{"compound": "CrB-type manganese monoboride", "system": "substitutional Ni on the Mn site, 1 in every 12 substituted", "method": "optB88-vdW", "remark": "doubtful: it includes the strain energy of another functional's geometry", "substitution energy [eV]": 0.73}
{"compound": "AgCd2AlS4", "space_group": "I-42m", "system": "substitutional Ge on the Al site, 1 in every 4 substituted", "method": "SevenNet-0 (machine-learned potential)", "substitution energy [eV]": 2.11}